In0.6875Ga0.3125As0.8125P0.1875/InxAl1−xAs (x = 0.3125) heterojunction, (001) orientation, at the in-plane lattice constant of InP / HSE06 + spin-orbit coupling / conduction band offset ΔE_c (positive if lower in In0.6875Ga0.3125As0.8125P0.1875) 0.808 eV / valence band offset ΔE_v (positive if lower in In0.3125Al0.6875As) 0.240 eV / calculated band gap E_g of In0.6875Ga0.3125As0.8125P0.1875 0.660 eV / calculated band gap E_g of In0.3125Al0.6875As 1.71 eV
InxAl1−xAs (x = 0.125)/aluminum arsenide heterojunction, (001) orientation, at the in-plane lattice constant of AlAs0.875Sb0.125 / HSE06 + spin-orbit coupling / conduction band offset ΔE_c (positive if lower in In0.125Al0.875As) -0.0958 eV / valence band offset ΔE_v (positive if lower in AlAs) 0.0631 eV / calculated band gap E_g of In0.125Al0.875As 1.93 eV / calculated band gap E_g of AlAs 1.90 eV
InxAl1−xAs (x = 0.625)/indium phosphide heterojunction, (001) orientation, at the in-plane lattice constant of In0.5Ga0.5As / HSE06 + spin-orbit coupling / conduction band offset ΔE_c (positive if lower in In0.625Al0.375As) -0.0472 eV / valence band offset ΔE_v (positive if lower in InP) 0.286 eV / calculated band gap E_g of In0.625Al0.375As 1.15 eV / calculated band gap E_g of InP 1.39 eV
gallium nitride/InxAl1−xN (x = 0.125) heterojunction, (10−10) orientation, at the in-plane lattice constant of ZnO / HSE06 + spin-orbit coupling / conduction band offset ΔE_c (positive if lower in GaN) 0.533 eV / calculated band gap E_g of GaN 3.05 eV / calculated band gap E_g of In0.125Al0.875N 3.97 eV
GaAs1−xSbx (x = 0.9375)/aluminum arsenide heterojunction, (001) orientation, at the in-plane lattice constant of AlAs0.6Sb0.4 / HSE06 + spin-orbit coupling / conduction band offset ΔE_c (positive if lower in GaAs0.0625Sb0.9375) -0.282 eV / valence band offset ΔE_v (positive if lower in AlAs) 1.28 eV / calculated band gap E_g of GaAs0.0625Sb0.9375 0.668 eV / calculated band gap E_g of AlAs 1.67 eV
InxAl1−xAs (x = 0.5)/InxGa1−xSb (x = 0.25) heterojunction, (110) orientation, at the in-plane lattice constant of InAs / HSE06 + spin-orbit coupling / conduction band offset ΔE_c (positive if lower in In0.5Al0.5As) 0.493 eV / valence band offset ΔE_v (positive if lower in In0.25Ga0.75Sb) -0.862 eV / calculated band gap E_g of In0.5Al0.5As 0.816 eV / calculated band gap E_g of In0.25Ga0.75Sb 0.447 eV
sodium antimonate/silver tantalate heterojunction, (001) orientation, at the in-plane lattice constant of LSAT / a dielectric-dependent hybrid + spin-orbit coupling (remark: this method failed a lab check: barrier for electrons) / conduction band offset ΔE_c (positive if lower in NaSbO3) 1.07 eV
In0.625Al0.25Ga0.125As/In0.1875Al0.8125As0.75Sb0.25 heterojunction, (001) orientation, at the in-plane lattice constant of InP / HSE06 + spin-orbit coupling / conduction band offset ΔE_c (positive if lower in In0.625Al0.25Ga0.125As) 0.699 eV / valence band offset ΔE_v (positive if lower in In0.1875Al0.8125As0.75Sb0.25) 0.00818 eV / calculated band gap E_g of In0.625Al0.25Ga0.125As 0.924 eV / calculated band gap E_g of In0.1875Al0.8125As0.75Sb0.25 1.63 eV
InxGa1−xAs (x = 0.9375)/InxAl1−xP (x = 0.875) heterojunction, (001) orientation, at the in-plane lattice constant of In0.75Al0.25As / HSE06 + spin-orbit coupling / conduction band offset ΔE_c (positive if lower in In0.9375Ga0.0625As) 0.627 eV / valence band offset ΔE_v (positive if lower in In0.875Al0.125P) 0.416 eV / calculated band gap E_g of In0.9375Ga0.0625As 0.333 eV / calculated band gap E_g of In0.875Al0.125P 1.38 eV
In0.1875Ga0.8125As0.25Sb0.75/AlAs1−xSbx (x = 0.9375) heterojunction, (001) orientation, at the in-plane lattice constant of GaSb / HSE06 + spin-orbit coupling / conduction band offset ΔE_c (positive if lower in In0.1875Ga0.8125As0.25Sb0.75) 0.789 eV / valence band offset ΔE_v (positive if lower in AlAs0.0625Sb0.9375) 0.399 eV / calculated band gap E_g of In0.1875Ga0.8125As0.25Sb0.75 0.313 eV / calculated band gap E_g of AlAs0.0625Sb0.9375 1.50 eV
InxGa1−xAs (x = 0.1875)/InxAl1−xAs (x = 0.3125) heterojunction, (001) orientation, at the in-plane lattice constant of GaAs / HSE06 + spin-orbit coupling / conduction band offset ΔE_c (positive if lower in In0.1875Ga0.8125As) 0.403 eV / valence band offset ΔE_v (positive if lower in In0.3125Al0.6875As) 0.316 eV / calculated band gap E_g of In0.1875Ga0.8125As 1.03 eV / calculated band gap E_g of In0.3125Al0.6875As 1.75 eV
lead titanate/NaTaxSb1−xO3 (x = 0.5) heterojunction, (001) orientation, at the in-plane lattice constant of NdGaO3 / a dielectric-dependent hybrid + spin-orbit coupling (remark: this method failed a lab check: barrier for electrons) / conduction band offset ΔE_c (positive if lower in PbTiO3) 1.19 eV
AlxGa1−xN (x = 0.25)/InxGa1−xN (x = 0.375) heterojunction, (0001) orientation, at the in-plane lattice constant of ZnO / HSE06 + spin-orbit coupling / conduction band offset ΔE_c (positive if lower in Al0.25Ga0.75N) -1.15 eV / calculated band gap E_g of Al0.25Ga0.75N 3.45 eV / calculated band gap E_g of In0.375Ga0.625N 1.87 eV
In0.5625Ga0.4375As0.9375P0.0625/In0.3125Al0.6875As0.9375P0.0625 on InP(001) / HSE06 + spin-orbit coupling / conduction band offset ΔE_c (positive if lower in In0.5625Ga0.4375As0.9375P0.0625) 0.804 eV / valence band offset ΔE_v (positive if lower in In0.3125Al0.6875As0.9375P0.0625) 0.268 eV / calculated band gap E_g of In0.5625Ga0.4375As0.9375P0.0625 0.659 eV / calculated band gap E_g of In0.3125Al0.6875As0.9375P0.0625 1.73 eV
InxGa1−xAs (x = 0.75)/aluminum arsenide heterojunction, (001) orientation, at the in-plane lattice constant of In0.3125Ga0.6875As / HSE06 + spin-orbit coupling / conduction band offset ΔE_c (positive if lower in In0.75Ga0.25As) 0.720 eV / valence band offset ΔE_v (positive if lower in AlAs) 0.611 eV / calculated band gap E_g of In0.75Ga0.25As 0.466 eV / calculated band gap E_g of AlAs 1.80 eV
InAs1−xSbx (x = 0.1875)/aluminum antimonide heterojunction, (001) orientation, at the in-plane lattice constant of In0.875Al0.125As / HSE06 + spin-orbit coupling / conduction band offset ΔE_c (positive if lower in InAs0.8125Sb0.1875) 1.23 eV / valence band offset ΔE_v (positive if lower in AlSb) -0.00659 eV / calculated band gap E_g of InAs0.8125Sb0.1875 0.111 eV / calculated band gap E_g of AlSb 1.33 eV
gallium arsenide/GaAs1−xSbx (x = 0.25) heterojunction, (001) orientation, at the in-plane lattice constant of GaAs0.75Sb0.25 / HSE06 + spin-orbit coupling / conduction band offset ΔE_c (positive if lower in GaAs) 0.0294 eV / valence band offset ΔE_v (positive if lower in GaAs0.75Sb0.25) -0.178 eV / calculated band gap E_g of GaAs 1.01 eV / calculated band gap E_g of GaAs0.75Sb0.25 0.863 eV
Si1−xGex (x = 0.3125)/Si1−xGex (x = 0.15625) heterojunction, (001) orientation, at the in-plane lattice constant of Si / HSE06 + spin-orbit coupling / conduction band offset ΔE_c (positive if lower in Si0.6875Ge0.3125) -0.0578 eV / valence band offset ΔE_v (positive if lower in Si0.84375Ge0.15625) 0.163 eV / calculated band gap E_g of Si0.6875Ge0.3125 0.896 eV / calculated band gap E_g of Si0.84375Ge0.15625 1.00 eV
potassium niobate/LaScxIn1−xO3 (x = 0.75) heterojunction, (001) orientation, at the in-plane lattice constant of BaHf0.25Ti0.75O3 / a dielectric-dependent hybrid + spin-orbit coupling (remark: this method failed a lab check: barrier for electrons) / conduction band offset ΔE_c (positive if lower in KNbO3) 3.43 eV
cadmium selenide/CdxMg1−xSe (x = 0.125) heterojunction, (001) orientation, at the in-plane lattice constant of Zn0.125Cd0.875Se / HSE06 + spin-orbit coupling / conduction band offset ΔE_c (positive if lower in CdSe) 1.06 eV / valence band offset ΔE_v (positive if lower in Cd0.125Mg0.875Se) 0.627 eV / calculated band gap E_g of CdSe 1.37 eV / calculated band gap E_g of Cd0.125Mg0.875Se 3.06 eV
In0.5625Al0.1875Ga0.25As/GaAs1−xSbx (x = 0.75) heterojunction, (001) orientation, at the in-plane lattice constant of InP / HSE06 + spin-orbit coupling / conduction band offset ΔE_c (positive if lower in In0.5625Al0.1875Ga0.25As) 0.468 eV / valence band offset ΔE_v (positive if lower in GaAs0.25Sb0.75) -0.715 eV / calculated band gap E_g of In0.5625Al0.1875Ga0.25As 0.882 eV / calculated band gap E_g of GaAs0.25Sb0.75 0.634 eV
Zn0.3125Cd0.6875Se/Zn0.25Cd0.4375Mg0.3125Se on InP(001) / HSE06 + spin-orbit coupling / conduction band offset ΔE_c (positive if lower in Zn0.3125Cd0.6875Se) 0.310 eV / valence band offset ΔE_v (positive if lower in Zn0.25Cd0.4375Mg0.3125Se) 0.263 eV / calculated band gap E_g of Zn0.3125Cd0.6875Se 1.56 eV / calculated band gap E_g of Zn0.25Cd0.4375Mg0.3125Se 2.13 eV
In0.5625Ga0.4375As/In0.5Al0.1875Ga0.3125As on InP(001) / HSE06 + spin-orbit coupling / conduction band offset ΔE_c (positive if lower in In0.5625Ga0.4375As) 0.219 eV / valence band offset ΔE_v (positive if lower in In0.5Al0.1875Ga0.3125As) 0.110 eV / calculated band gap E_g of In0.5625Ga0.4375As 0.601 eV / calculated band gap E_g of In0.5Al0.1875Ga0.3125As 0.931 eV
GaAs0.25P0.1875Sb0.5625/aluminum phosphide heterojunction, (110) orientation, at the in-plane lattice constant of Al0.5625Ga0.4375As / HSE06 + spin-orbit coupling / conduction band offset ΔE_c (positive if lower in GaAs0.25P0.1875Sb0.5625) -0.194 eV / valence band offset ΔE_v (positive if lower in AlP) 1.58 eV / calculated band gap E_g of GaAs0.25P0.1875Sb0.5625 0.658 eV / calculated band gap E_g of AlP 2.04 eV
ZnxCd1−xSe (x = 0.375)/CdxMg1−xS (x = 0.5) heterojunction, (001) orientation, at the in-plane lattice constant of Zn0.625Cd0.375Se / HSE06 + spin-orbit coupling / conduction band offset ΔE_c (positive if lower in Zn0.375Cd0.625Se) 0.450 eV / valence band offset ΔE_v (positive if lower in Cd0.5Mg0.5S) 1.03 eV / calculated band gap E_g of Zn0.375Cd0.625Se 1.60 eV / calculated band gap E_g of Cd0.5Mg0.5S 3.09 eV
InxGa1−xAs (x = 0.75)/Al0.625Ga0.375As0.5Sb0.5 heterojunction, (001) orientation, at the in-plane lattice constant of In0.25Al0.75As / HSE06 + spin-orbit coupling / conduction band offset ΔE_c (positive if lower in In0.75Ga0.25As) 0.997 eV / valence band offset ΔE_v (positive if lower in Al0.625Ga0.375As0.5Sb0.5) -0.0798 eV / calculated band gap E_g of In0.75Ga0.25As 0.468 eV / calculated band gap E_g of Al0.625Ga0.375As0.5Sb0.5 1.39 eV
In0.125Ga0.875As/Al0.4375Ga0.5625As0.625P0.375 on GaAs(001) / HSE06 + spin-orbit coupling / conduction band offset ΔE_c (positive if lower in In0.125Ga0.875As) 0.369 eV / valence band offset ΔE_v (positive if lower in Al0.4375Ga0.5625As0.625P0.375) 0.415 eV / calculated band gap E_g of In0.125Ga0.875As 1.09 eV / calculated band gap E_g of Al0.4375Ga0.5625As0.625P0.375 1.87 eV
sodium antimonate/lead titanate heterojunction, (001) orientation, at the in-plane lattice constant of NaSbO3 / a dielectric-dependent hybrid + spin-orbit coupling (remark: this method failed a lab check: barrier for electrons) / conduction band offset ΔE_c (positive if lower in NaSbO3) 0.749 eV
Hg0.6875Cd0.3125Te/Cd0.625Mg0.375Se0.25Te0.75 on CdTe(001) / HSE06 + spin-orbit coupling / conduction band offset ΔE_c (positive if lower in Hg0.6875Cd0.3125Te) 0.996 eV / valence band offset ΔE_v (positive if lower in Cd0.625Mg0.375Se0.25Te0.75) 0.544 eV / calculated band gap E_g of Hg0.6875Cd0.3125Te 0.105 eV / calculated band gap E_g of Cd0.625Mg0.375Se0.25Te0.75 1.65 eV
In0.125Al0.3125Ga0.5625As/zinc selenide heterojunction, (110) orientation, at the in-plane lattice constant of Ge / HSE06 + spin-orbit coupling (remark: this method failed a lab check: barrier for electrons) / conduction band offset ΔE_c (positive if lower in In0.125Al0.3125Ga0.5625As) -0.155 eV
AlAs1−xPx (x = 0.375)/ZnSe1−xTex (x = 0.0625) heterojunction, (110) orientation, at the in-plane lattice constant of Ge / HSE06 + spin-orbit coupling (remark: this method failed a lab check: barrier for electrons) / conduction band offset ΔE_c (positive if lower in AlAs0.625P0.375) -0.0404 eV
InxGa1−xSb (x = 0.25)/AlAs1−xSbx (x = 0.875) heterojunction, (001) orientation, at the in-plane lattice constant of GaSb / HSE06 + spin-orbit coupling / conduction band offset ΔE_c (positive if lower in In0.25Ga0.75Sb) 0.533 eV / valence band offset ΔE_v (positive if lower in AlAs0.125Sb0.875) 0.575 eV / calculated band gap E_g of In0.25Ga0.75Sb 0.400 eV / calculated band gap E_g of AlAs0.125Sb0.875 1.51 eV